First-principles data

## O dangling bond (backed by two Hf) with F in place of the O near the interface of amorphous HfO2 on monolayer WSe2, 1.0 Å into the amorphous HfO2 from interface 2
HISS results
remark: one site in one model; not checked against measurements
passivation reaction energy (negative if exothermic) exchanging atoms with F2 molecules and O2 molecules (Fermi level at mid-gap of monolayer WSe2): -1.62 eV